Calculated properties

* CuNbF6 (#149): a learned potential, on slabs that it relaxed and DFT didn't area-weighted surface energy of the Wulff shape (MLIP-relaxed slabs, no DFT relaxation) 0.16 J/m^2, Wulff area fraction of the main facet family from slabs relaxed with a machine-learning potential but not with DFT 46 %, flatness of the Wulff polyhedron based on surface slabs relaxed only with a machine-learned force field 1, elongation of the Wulff construction from slabs optimized with a machine learning interatomic potential but not with DFT 1.08, Wulff shape sphericity (MLIP-relaxed slabs, no DFT relaxation) 0.92
* YRh5 (#191): r2SCAN+rVV10 mass density 10.15 g/cm3, energy above the lowest-energy combination of other phases 92 meV per atom, atomisation energy per atom 5.87 eV per atom, DOS(E_F) 1.15 per eV per atom
* boron-doped 4H-SiC with a doping concentration of 10^19.1 cm⁻³, grown at 2200 °C, an anion share of 0.9 and a hydrogen pressure of 10^−1 bar: our DFT code (r2SCAN) (remark: hydrogen from H2 or its compound with the anion, whichever gives it the lower chemical potential) decimal logarithm of the hole number density per cubic centimetre 18.28, acceptor depth 0.165 eV, supersaturation of the dopant -0.587 eV
* LaNiBi2 (P4/nmm), (101) surface, no spin: DFT-r2SCAN electron work function 4.19 eV
* LaLuBr2F4 (#160): r2SCAN+D3 E_f -3.67 eV per atom
* ScIrBi (#216): DFT-PBE mass density 10.85 g/cm3, energy above the lowest-energy combination of other phases 91 meV per atom, atomisation energy per atom 5.25 eV per atom, DOS(E_F) 0.88 per eV per atom
* K2SiF6:Mn⁴⁺: our DFT code and PySCF (periodic CASCI) position of the ²E level 1.828 eV, Stokes shift ΔE_S(⁴T_2) 0.426 eV, emission photon energy 1.828 eV
* Sc3Si5 on Si, doped to 2.5 × 10²⁰ cm⁻³: DFT-PBEsol work of separation per unit area 2.73 J/m^2, depth of the Fermi level E_F inside the slab's energy bands 0.020 eV
* LuPtP (#187): DFT-r2SCAN E_f -1.42 eV per atom
* AcPt2Si (#63): DFT-r2SCAN E_f -1.20 eV per atom
* Li3Mg2BiTe2 (#119): DFT-r2SCAN volume 27.5 Å³/atom
* 10^15 cm⁻³ Li-doped CuI from growth at 300 °C and anion share 1: VASP (PBEsol with hybrid band edges) decimal logarithm of the hole number density per cubic centimetre 19.34, compensating charge density (log10 of the value in cm⁻³) 17.39, log₁₀(solubility/cm⁻³) 21.36, supersaturation of the dopant -0.724 eV
* Er2Pt (010) surface (#62): DFT-r2SCAN electron work function 3.23 eV
* Ga2AlAsSe3 (#8): r2SCAN+rVV10 volume 24.1 Å³/atom
* tetragonal lead titanium oxide (100) surface: band alignment in G0W0 (on r2SCAN's bands) G0W0 ionization potential 6.12 eV, electron affinity χ of the lowest-energy surface from G_0W_0 2.71 eV; vs experiment: PbTiO3 (P4mm): ionisation energy = 6.9 eV (valence band maximum relative to vacuum)
* La4In (310) surface (#87): r2SCAN+rVV10 electron work function 2.95 eV
* BaRh (#63): DFT-PBE E_f -0.17 eV per atom
* Na4PbO4 (P-1): DFT-r2SCAN net magnetic moment μ 0.00 μB/atom
* 3R-CaSi2 (R-3m), (10-14) surface: DFT-r2SCAN electron work function 3.26 eV
* LaCuBi2 (#129): DFT-PBEsol mass density 10.03 g/cm3, DOS(E_F) 0.32 per eV per atom
* InGa3N4 (#31): the study of doping limits (r2SCAN, against HSE06's band edges) p-type pinning level E_pin − E_VBM 0.07 eV, CBM energy minus n-type Fermi-level pinning energy -1.41 eV, larger of the n-type and p-type doping limits 0.07 eV
* beta-magnesium dichloride: DD-RSH-CAM calculated lowest direct band-to-band transition energy minus band gap in DD-RSH-CAM 0.00 eV
* GdIrSn (#189): DFT-r2SCAN calculated band-gap energy 0.00 eV
* La2Tl (103) surface (#139): DFT-PBE surface energy γ 0.70 J/m^2